DFT results

| compound | symmetry | system | functional | remark | relative energy (lowest-energy terrace adatom site set to zero) [eV] |
|---|---|---|---|---|---|
| Ru (elemental ruthenium) | P6_3/mmc, #194 | solute element Sn at the (0001)-oriented free surface, close-packed B step with a triangular microfacet, on unreconstructed stepped (01-19) with terraces averaging 10.5 Å wide between alternating A- and B-type steps, one Sn atom every 8.1 Å along the step direction, adsorbed in a terrace fcc hollow | PBEsol | not checked against measurements; on a coarse k-mesh | 0.10 |
| Cu (copper) | Fm-3m, #225 | solute element W at the (111)-oriented free surface, (332) vicinal, no reconstruction, step B (close-packed, triangular microfacet), 11.7 Å terraces, W_ad on the terrace (fcc hollow), 1 W/7.6 Å of step | PBEsol | not checked against measurements; on a coarse k-mesh | 0.08 |